r²SCAN+rVV10 gives ZrO$_2$ in the tetragonal P42/nmc structure with Er replacing 18.8% of the cations, charge-balanced by vacancies on 4.69% of the O sites (zero pressure, one Zr$_{26}$Er$_6$O$_{61}$ SQS) (remark: nearer to cubic than to tetragonal) a Q$_{Bader}$(Er), mean of 2.23 e, a Q$_{Bader}$(Zr), mean of 2.69 e and a Q$_{Bader}$(O), mean of -1.36 e.

B2GP-PLYP-D3(BJ)//ωB97X-D3(BJ) gives gaseous GeH3(SMe) (name: (methanethiolato)germane) (remark: not checked against measurements; the ion is at best metastable) an EA_adiab of -0.35 eV and a first VDE of the corresponding monoanion of 1.23 eV.

rev-vdW-DF2//r²SCAN+rVV10 predicts that the etch step (*O)3SiF + HF(g) + H2O(g) → (*O)2SiF2 + *OH + H2O(g) (HF breaking the Si-O back bond, with H2O as the proton's relay) on amorphous SiO$_2$ surface with 1.4 free OH/nm² (at the Si atom initially bonded to one F (1.58 Å) and three O (1.62, 1.64, 1.66 Å), 1.66 Å bond cleaved, 1.45 nm² surface cell) (remark: not checked against measurements; a lower adsorbed state, with the proton already passed, may exist; one patch of a glass that a learned potential made; one site of one small amorphous model; the surface is metastable, as it has a lower form) has a co-adsorption energy of the two reactant molecules (negative if bound) of -1.06 eV.

PBEsol ΔSCF on r²SCAN+rVV10 geometries gives a surface Ga atom (bonded to 3 As, and to C of the adsorbate; 0.1 Å below the adsorbate-free surface's top heavy atom) beside reacted GaMe3 (split into C2H6Ga (on As) and CH3 (on Ga)) on bare GaAs(110) surface (adsorbate coverage of 0.74 per nm²) (remark: its lab check passed, but had no case like this; its calibration, in a metal, may not carry over; other products may be lower) a Ga 2p3/2 BE (vs. E$_{vac}$ of the adsorbate-free surface, one-point calibration to experiment) of 1121.30 eV.

HSE06 (partly with r²SCAN force constants) + T-matrix and Boltzmann transport gives a Sb-for-Al substitution in cubic AlP (electrically neutral, 1x10^20 defects/cc) (remark: the same calculation in r2SCAN missed its lab check; from a small supercell, whose images affect the defect strongly; rough, as an atom is too loosely held to be harmonic; the force constants are rough) a mean defect-induced phonon scattering rate at 1 THz of 26 ns⁻¹, a mean defect-induced phonon scattering rate at 1.5 THz of 610 ns⁻¹, a mean defect-induced phonon scattering rate at 2 THz of 77 ns⁻¹, a mean defect-induced phonon scattering rate at 3 THz of 160 ns⁻¹, a mean defect-induced phonon scattering rate at 4 THz of 130 ns⁻¹ and a mean defect-induced phonon scattering rate at 6 THz of 90 ns⁻¹.

PBEsol ΔSCF on HSE06+D3(BJ) geometries predicts that an O atom (bonded to 1 H at 0.96 Å and 2 Al at 1.80 to 1.86 Å; 1.7 Å into the amorphous Al2O3 from the interface) in a stack of a-Al$_2$O$_3$ on monolayer MoS$_2$ (remark: atoms' shifts narrowly missed their lab check; one small model of the interface) has an O 1s BE shift (reference: mean peak position inside the amorphous Al$_2$O$_3$ film) of 1.73 eV, an initial-state component of the oxygen 1s chemical shift from the mean peak position inside the amorphous Al$_2$O$_3$ of 1.25 eV and a core-hole screening contribution to the O 1s shift with respect to the average line in the interior of the amorphous Al$_2$O$_3$ of 0.48 eV.

detailed balance with unit sticking on RPBE//rev-vdW-DF2 gives BHBr2 adsorbed on Mo(110) (remark: the same calculation in rev-vdW-DF2 missed its lab check on binding energies; some starts fell apart, so it may be short-lived) a log10(k$_d$/s⁻¹) for desorption at 200 °C of -1.0, a log10(k$_d$/s⁻¹) for desorption at 300 °C of 2.1 and a log10(k$_d$/s⁻¹) for desorption at 400 °C of 4.3.

PBE0-D3(BJ) on r²SCAN+rVV10 geometries predicts that one triplet O2 molecule in organosilicate glass (SiCOH) with 25% of the bridging O atoms replaced by CH$_2$ (Si$_{32}$C$_{16}$O$_{48}$H$_{32}$ supercell) (remark: not checked against measurements; the glass is a bond-switching model; the search can miss sites where the gas takes an electron or reacts) has a solution energy E$_{sol}$ at the lowest-energy site (gas-phase reference, negative = bound, median over 5 simulation cells) of -0.22 eV.

ωB97M-V//PBE0-D3(BJ) gives the gas-phase reaction WOBr2 → WBr2 + O (remark: not checked against measurements; a ground state's spin is unsure) an enthalpy of reaction at 298 K of 723.1 kJ/mol.

LAK gives SnPtCa [Pnma, No. 62] (geometry optimized at the r²SCAN level, axis convention b < a < c) a Fermi velocity averaged over the Fermi surface of 6.53 ×10⁵ m/s.

r²SCAN+rVV10 gives a surface Cu atom (bonded to 9 Cu, and to B of the adsorbate; level with the adsorbate-free surface's top heavy atom; one of 2 alike) beside intact adsorbed BCl2 on bare Cu(111) (coverage 1.14 per nm²) a smallest bonded Cu–Cu distance of 2.49 Å, a longest Cu–Cu bond length of 2.54 Å and an interatomic distance of the Cu-B bond (substrate to adsorbate) of 2.10 Å.

rev-vdW-DF2 gives an ordered monolayer of the alcohol C10H5F17O (R-OH → RO* + H*, R = 1H,1H,2H,2H-perfluorodecyl, H* on a surface anion) on bare monoclinic WO3(001) (remark: this kind of calculation missed its lab check; at one density or more, protons moved, so the layer isn't quite the equation's product) a molecular surface concentration (1.84 or 3.69, whichever has the lower energy per molecule) of 3.69 molecules/nm².